Calculated properties

[LDA] monoclinic CuInGa3 (P2_1/m), (100) face, 11.9 Å thick film: average DOS within approximately ±0.2 eV of the Fermi level = 0.319 states/eV per atom
[WC] trigonal ordered LaAgSi0.5Sn0.5 (P3m1): average DOS within approximately ±0.2 eV of the Fermi level = 0.208 states/eV per atom
[r²SCAN+SOC] Mg2LaPd2 (I4/mmm), (100) surface, 6.2 Å film (remark: doubtful): average DOS within approximately ±0.2 eV of the Fermi level = 0.336 states/eV per atom
[PBEsol] half-Heusler MgPdSb (F-43m), (110) face, 6.6 Å thick film: average DOS within approximately ±0.2 eV of the Fermi level = 0.587 states/eV per atom
[PBEsol] tetragonal Co2PtSi2 (P4/mbm): average DOS within approximately ±0.2 eV of the Fermi level = 0.589 states/eV per atom, polycrystalline shear modulus in the Voigt-Reuss-Hill approximation = 88.46 GPa, Hill-averaged Young's modulus = 236.9 GPa, second-order elastic constant C11 = 377.1 GPa, second-order elastic constant C12 = 209.0 GPa, second-order elastic constant C13 = 152.5 GPa
[r²SCAN+D3(BJ)-ATM] B2 ScZn (Pm-3m): average DOS within approximately ±0.2 eV of the Fermi level = 0.789 states/eV per atom, average Fermi velocity = 4.144 10⁵ m/s
[vdW-DF-cx] Pt5Ag6, thin (100)-oriented layer, ~9 Å slab cut parallel to {211} of the cubic parent structure, with Pd occupying the outermost Pt sites: average DOS within approximately ±0.2 eV of the Fermi level = 0.507 states/eV per atom
[PBEsol] ScFeSi, thin (100)-oriented layer, slab thickness of about 10 Å, surface indexed in the ordered cell: average DOS within approximately ±0.2 eV of the Fermi level = 0.802 states/eV per atom, spin polarization near E_F = -38.84 %, maximum local spin moment = 1.553 μB
[PBEsol+SOC] Pu2Pd2In (P4/mbm), (100) surface, 7.4 Å film (remark: not the ground state): average DOS within approximately ±0.2 eV of the Fermi level = 3.051 states/eV per atom, maximum local spin moment = 5.060 μB, maximum absolute local orbital moment = 2.726 μB
[r2SCAN] tetragonal Pd2Si (P4/nmm), (100) face, 7.4 Å thick film: average DOS within approximately ±0.2 eV of the Fermi level = 0.322 states/eV per atom
[mBEEF] Pd2Sn3 (P63/mmc): average DOS within approximately ±0.2 eV of the Fermi level = 0.304 states/eV per atom
[r2SCAN] IrAuSn4 (P4/mmm), (101) surface, 3.8 Å film (remark: doubtful): average DOS within approximately ±0.2 eV of the Fermi level = 0.758 states/eV per atom
[PBEsol] tetragonal Fe4CoGa (P4/mmm), (110) face, 8.1 Å thick film: average DOS within approximately ±0.2 eV of the Fermi level = 0.856 states/eV per atom, spin polarization near E_F = -41.50 %, maximum local spin moment = 2.723 μB
[r2SCAN] ZrCoZn (P-62m), (10-10) surface, 17.6 Å film: average DOS within approximately ±0.2 eV of the Fermi level = 0.797 states/eV per atom
[r2SCAN] MgNi2As (Cmcm): average DOS within approximately ±0.2 eV of the Fermi level = 0.459 states/eV per atom
[r2SCAN] tetragonal MgHf2Zr (P4mm): average DOS within approximately ±0.2 eV of the Fermi level = 0.896 states/eV per atom, average Fermi velocity = 2.826 10⁵ m/s
[BEEF-vdW] NbCuAl (I4mm), (100) surface, 5.7 Å film: average DOS within approximately ±0.2 eV of the Fermi level = 0.533 states/eV per atom
[PBEsol] tetragonal Ta2Si (I4/mcm): average DOS within approximately ±0.2 eV of the Fermi level = 0.558 states/eV per atom
[mTASK] orthorhombic HfTiBi (Pnma), (100) face, 10.9 Å thick film: average DOS within approximately ±0.2 eV of the Fermi level = 0.633 states/eV per atom
[r2SCAN] PtNiCu2Al6 (Cm), (010) surface, 4.1 Å film: average DOS within approximately ±0.2 eV of the Fermi level = 0.469 states/eV per atom
[PBEsol] hexagonal Mo2Ru3Ni (P-6m2), (11-20) face, 6.8 Å thick film: average DOS within approximately ±0.2 eV of the Fermi level = 1.107 states/eV per atom, spin polarization near E_F = -5.72 %, maximum local spin moment = 0.315 μB
[r2SCAN] LaPdGe2Si, thin (100)-oriented layer, slab thickness of about 11 Å, surface indexed in the ordered cell: average DOS within approximately ±0.2 eV of the Fermi level = 0.353 states/eV per atom
[BEEF-vdW] monoclinic Pt5Al (C2/m), (100) face, 17.2 Å thick film: average DOS within approximately ±0.2 eV of the Fermi level = 0.829 states/eV per atom
[SG4] HfZrMo (I4mm), (100) surface, 5.0 Å film: average DOS within approximately ±0.2 eV of the Fermi level = 1.335 states/eV per atom